Calculated properties

Calculations on interstitial P (P_{i}) in polar orthorhombic HfO2 (Pca21) with G0W0@r2SCAN + r2SCAN relaxation energies (remark: a lower state may be missing; the guest may have taken a host atom's site; the host's gap may be too narrow; not converged with the cell's size; not checked against measurements) yield a transition level above valence band (-1/-3) of 4.30 eV.